Formula; Space group; System; Theory; Result
Ba2Pt6SnSi; #12; -; DFT (r2SCAN); formation energy -0.81 eV/atom
RbFe3(CO3)4; #5; -; r2SCAN+U; "electron mass (along b) 14 m_e; electron mass (at 16° from a) 18 m_e; electron mass (at 16° from the normal to the ab plane) 42 m_e"
LiMnF4; #109; -; r2SCAN+U; "effective density of valence states at 300 K 9.6e+19 per cm³; distance to the next valence band of its spin 0.73 eV; distance to the valence top of the other spin 2.20 eV"
La2CuAg2; #38; -; DFT (r2SCAN); "mean Bader charge (La) 1.37 e; mean Bader charge (Cu) -0.70 e; mean Bader charge (Ag) -1.02 e"
Sc3Mg3In2; #6; -; DFT (r2SCAN); "shear modulus 28.3 GPa; Young's modulus 73.2 GPa; Poisson ratio 0.29; density 4.08 g/cm³; hydrostatic bulk modulus 59.3 GPa; universal anisotropy index 3.2"
SrMgNi; #71; -; DFT (r2SCAN); "reflectance (450 nm) 57 %; reflectance (550 nm) 61 %; reflectance (633 nm) 61 %; reflectance (650 nm) 62 %"
Ba2NiPd3Sb4; #115; -; DFT (r2SCAN); "mean Bader charge (Ba) 1.29 e; mean Bader charge (Ni) -0.17 e; mean Bader charge (Pd) -0.63 e; mean Bader charge (Sb) -0.13 e"
Co2VTe6; #12; -; r2SCAN+rVV10; sizes of spin moments (with spin-orbit coupling, V) 1.44 μB
KNpO4; #14; Mössbauer signal from 237Np nuclei; DFT (r2SCAN); "isomer shift against NpAl2 (Np) -76 mm/s; quadrupole coupling (Np) 169.14 mm/s; field gradient Vzz (Np) 86.4 ×10²¹ V/m²; field gradient's asymmetry (Np) 0.37"
Pd8InSb2; #12; -; DFT (r2SCAN); bulk modulus 140 GPa
Ba2Ag3ZnGa4; #115; -; DFT (r2SCAN); "reflectance (450 nm) 55 %; reflectance (550 nm) 67 %; reflectance (633 nm) 65 %; reflectance (650 nm) 66 %"
MgIr4B4; #86; -; DFT (r2SCAN); "wavelength (dip in reflectance) 510 nm; reflectance (dip in reflectance) 42 %"
Cd4Be3Si3O12Te; #218; -; r2SCAN shifted to the HSE06 gap; "onset of direct absorption at 10 per μm 4.85 eV; direct absorption at 589 nm 0.00 per μm; efficiency of an ideal solar cell 0.5 μm thick by direct absorption 0.0 %"
YSc2As; #63; -; DFT (r2SCAN); "largest spin moment within a sphere 0.41 μB; best other order less best altermagnet -11 meV per magnetic atom"
C5H6ClNO5; #2; -; r2SCAN+rVV10; calculated least direct gap 3.28 eV
Y3RhSn3; C2/m; -; DFT (r2SCAN); formation energy -0.88 eV/atom
Ca2Zn3Al5; #115; -; DFT (r2SCAN); "interband ε2 (0.5 eV) 23; interband ε2 (0.75 eV) 32; interband ε2 (1 eV) 35; interband ε2 (1.25 eV) 22; interband ε2 (1.5 eV) 25; interband ε2 (2 eV) 32"
LaCuPCl; #166; -; r2SCAN+rVV10; distance to the next valence band 0.00 eV
CsCuTe3; #15; -; r2SCAN+rVV10; "electrons per atom (filled shells, Te 5p) 4.4; band centre from the valence band top (filled shells, Te 5p) -2.72 eV"
YAg2F6; #71; -; DFT (r2SCAN); "nearest neighbours (Y–F) 2.25 Å; nearest neighbours (Ag–F) 2.32 Å"
BaMgSbH; #156; -; hybrid DFT (HSE06); "calculated least direct gap 2.74 eV; calculated band gap with spin-orbit coupling 2.15 eV; calculated least direct gap with spin-orbit coupling 2.57 eV"
BiInSn2Se5; #36; -; r2SCAN+rVV10; "electrons per atom (filled shells, Sn 5s) 1.9; band centre from the valence band top (filled shells, Sn 5s) -5.63 eV; electrons per atom (filled shells, Sn 5p) 1.7; electrons per atom (filled shells, Se 4p) 4.5; band centre from the valence band top (filled shells, Se 4p) -2.48 eV"
Sr2CoInO5; Cmc21; -; r2SCAN+U shifted to the HSE06 gap; "refractive index at long wavelengths 2.02; electronic permittivity 4.07; refractive index at 589 nm 2.09; birefringence at long wavelengths 0.008; birefringence at 589 nm 0.016; Abbe number 17"
Rb4SrCl6; #167; -; r2SCAN+rVV10 shifted to the HSE06 gap; "refractive index at 589 nm (across c) 1.60; refractive index at 589 nm (along c) 1.61"